First-principles data

At the LDA level, Al10As8BiP in P-4, tetragonal (remark: doubtful: it includes the strain energy of another functional's geometry) shows an alloy formation enthalpy from the I-4 parent compounds Al5As4Bi and Al5As4P of 8.170 meV per atom.